Task: estimate the HISS result for TiSnS<sub>4</sub> (P3m1).
Answer: theoretical band gap 1.63 eV

Q: What does RS-DDH give for InGaBAlP4 (Pm)?
A: The theoretical band gap is 1.13 eV.